DFT results

| Formula | Symmetry | Functional | Remark | Total magnetic moment per atom [μB/atom] |
|---|---|---|---|---|
| tetragonal Ta8VCr3Fe4 | P4/mmm | PBEsol | doubtful | 0.0 |